Simulation summary

compound, case, functional, remark, ¹⁷O NMR quadrupolar coupling parameter C_Q [MHz]
amorphous InGaZnO4 of low density (5.53 g/cm³), "O atom (bonded to 1 In and 2 Ga; to 2 In and 2 Ga without the defect; 3.94 Å from the defect) at an O vacancy holding one H (charge -1; as H on metal; the missing O was bonded to 2 In, 1 Ga and 1 Zn; nearest metals Zn at 1.9 Å, Ga at 2.0 Å, In at 2.6 Å, In at 2.8 Å and Ga at 3.2 Å)", HSE06 on r²SCAN geometries, "such values missed their lab check; a learned potential made the glass; metals trap two of the electrons, and in HSE06 such forms are almost never as stable as charge +1", -3.01